periclase (MgO), native oxygen interstitial, charge -2, atom: Mg with 7 O at 1.83 to 2.43 Å, 1.8 Å from the defect | PBEsol ΔSCF on r2SCAN geometries (remark: such values missed their lab check, which had only other elements; the frozen core may make Mg's shifts 10 to 20% too large) | Mg 2p XPS chemical shift relative to the defect-free host: -1.50 eV
ordered Hf$_{0.5}$Zr$_{0.5}$O$_2$ in Pc, magnesium substitutional on hafnium next to an oxygen-site vacancy, polar orthorhombic phase, Hf and Zr in alternate (001) planes, charge -2, on the O site with 2 Hf at 2.13 to 2.25 Å and 2 Zr at 2.13 to 2.26 Å, atom: Mg with 6 O at 2.05 to 2.22 Å, part of the defect | PBEsol ΔSCF on r2SCAN geometries (remark: such values missed their lab check, which had only other elements; the frozen core may make Mg's shifts 10 to 20% too large) | Mg 2p core-level binding energy shift relative to substitutional Mg on the Hf site in charge state -2: -0.30 eV
wurtzite OZn in P6$_3$mc, magnesium substitutional on zinc next to a lithium interstitial, charge +1, atom: Mg with 4 O at 1.96 to 2.00 Å, part of the defect | PBEsol ΔSCF on r2SCAN geometries (remark: such values missed their lab check, which had only other elements; the frozen core may make Mg's shifts 10 to 20% too large) | Mg 2p core-level binding energy shift relative to substitutional Mg on the Zn site in charge state 0: 0.51 eV
alpha-quartz O$_2$Si, magnesium substitutional on silicon next to a sulfur substitutional on oxygen, charge -2, atom: Mg with 3 O at 1.86 to 1.89 Å and 1 S at 2.37 Å, part of the defect | HSE06 ΔSCF on r2SCAN geometries (remark: such values missed their lab check, which had only other elements; the frozen core may make Mg's shifts 10 to 20% too large) | Mg 2p core-level binding energy shift relative to substitutional Mg on the Si site in charge state -2: 0.31 eV
monoclinic HfO$_2$, fluorine substitutional on oxygen next to a magnesium substitutional on hafnium, charge -1, on the O site with 3 Hf at 2.04 to 2.14 Å, atom: Mg with 6 O at 2.01 to 2.48 Å and 1 F at 2.19 Å, part of the defect | PBEsol ΔSCF on r2SCAN geometries (remark: such values missed their lab check, which had only other elements; the frozen core may make Mg's shifts 10 to 20% too large) | Mg 2p core-level binding energy shift relative to substitutional Mg on the Hf site in charge state -2: 0.47 eV
β-N$_4$Si$_3$, magnesium substitutional on silicon next to a nitrogen-site vacancy, charge -1, on the N site with 3 Si at 1.73 Å, atom: Mg with 3 N at 1.94 to 1.95 Å, part of the defect | PBEsol ΔSCF on r2SCAN geometries (remark: such values missed their lab check, which had only other elements; the frozen core may make Mg's shifts 10 to 20% too large) | Mg 2p core-level binding energy shift relative to substitutional Mg on the Si site in charge state -2: 1.42 eV
GaInO$_4$Zn in P2/m, magnesium substitutional on zinc next to a zinc-site vacancy, Ga and Zn ordered in rows, charge -2, atom: Mg with 5 O at 1.96 to 2.08 Å, part of the defect | r2SCAN ΔSCF (remark: such values missed their lab check, which had only other elements; the frozen core may make Mg's shifts 10 to 20% too large) | Mg 2p core-level binding energy shift relative to substitutional Mg on the Zn site in charge state 0: -0.86 eV | Mg 2p initial-state CLS vs. Mg_Zn (q = 0): -0.87 eV | Mg 2p XPS shift due to final-state effects (referenced to magnesium substituting for zinc in the 0 charge state): 0.01 eV